At the PBEsol level, BaPbTi$_2$O$_6$ (#25) (remark: doubtful) shows a harmonic mean of the directional hole effective masses of 0.882 m₀.